crystal	space group	case	functional	result
NpNi2Ge2	No. 123	+1.5% strain along the [001] axis, no transverse cell relaxation	HSE	calculated band gap 0.00 eV
Al3AsSb2	No. 8	-	GGA-PBEsol	mean distance from the Al site to its first shell of neighbours 2.967 Å
lithium niobate-type zinc metagermanate	-	under an applied pressure of 4.5 GPa	r²SCAN	hole mass (harmonic mean over directions) 2.449 m_e
HfZr2Rh3	No. 71	-1.5% (001) biaxial strain	DFT-LDA	density of states within about 0.2 eV of the Fermi level 0.409 states/eV per atom